HSE06 run on alpha-quartz SiO₂, Al at the Si position neighboring Ge at the Si position, charge 0, spin 1/2, about C1 symmetry, nucleus: Al with 4 O at 1.69 to 1.84 Å, part of the defect, 1.84 Å from the atom with the most spin (remark: HSE06, which gave the structure, may spread the hole too far; the isotropic part lacks core polarization) finished: principal ²⁷Al hyperfine coupling of smallest magnitude = -22.7 MHz, principal ²⁷Al hyperfine coupling of second-largest magnitude = -24.8 MHz, principal ²⁷Al hyperfine coupling of largest magnitude = -25.3 MHz
HSE06 run on monoclinic HfO₂ [P2₁/c, no. 14], Mo at the Hf position, charge +2 finished: on-site force constant of Mo along the softest direction = 34.4 eV/Å², intermediate principal on-site spring constant k_mid of molybdenum = 36.7 eV/Å², largest eigenvalue of the on-site force-constant matrix of Mo = 38.8 eV/Å²
rev-vdW-DF2 run on O₂(ads) → 2 O(ads) on mixed-terminated (Ni/Si) NiSi(111) (remark: not checked against measurements) finished: energy change of the surface reaction, each species adsorbed on its own = -4.27 eV
r2SCAN+rVV10 run on Ti-substituted HfO₂ with the tetragonal P42/nmc structure and an Ti cation fraction of 6.25%, clamped to the polar phase's (111) plane at +1% biaxial strain, in its own lowest orientation, one quasi-random Hf30Ti2O64 cell (remark: the tetragonal cell is distorted, and is tetragonal only on average) finished: average Bader charge of Ti = 2.35 e, average Bader charge of Hf = 2.74 e, average Bader charge of O = -1.36 e
r2SCAN + Boltzmann transport (3- and 4-phonon and isotope scattering) run on ZnInGaO₄ [R3m, no. 160], ordered model, averaged over directions (remark: not checked against measurements; the real, disordered material conducts heat much less well) finished: lattice contribution to the thermal conductivity at 200 K = 43.7 W/m-K, lattice contribution to the thermal conductivity at room temperature = 24.8 W/m-K, lattice contribution to the thermal conductivity at 400 K = 17.2 W/m-K, lattice contribution to the thermal conductivity at 600 K = 10.8 W/m-K
RPBE//rev-vdW-DF2 run on reaction CHCHCHCHC* + O* → CHCHCCHC* + OH* on the Co(0001) surface finished: activation barrier from reactants adsorbed at infinite separation = 1.43 eV
r2SCAN+rVV10 run on monoclinic ZrO₂, space group P21/c, doped with erbium (12.5% of cation sites) and containing 3.12% compensating oxygen vacancies, stress-free, one quasi-random Zr28Er4O62 cell (remark: not checked against measurements) finished: ε∞ (mean) = 4.72
r2SCAN + transition-state theory with r2SCAN vibrations run on adsorbed Rh atom on Rh/Si-terminated RhSi(101) (MnP structure), top atoms shifted to the lowest form found in the cut's own cell (remark: this method missed its lab check on pure metals' adatoms; uses lower magnetic states in which it wasn't relaxed) finished: log10[Dd (cm²/s)] across [010] at T = 300 °C = -14.1, common logarithm of the surface mass-transport product δD (cm³/s) across [010] in stoichiometric material at 100 °C = -44.5, common logarithm of the surface mass-transport product δD (cm³/s) across [010] in stoichiometric material at 300 °C = -32.1, common logarithm of the surface mass-transport product δD (cm³/s) across [010] in stoichiometric material at 400 °C = -28.7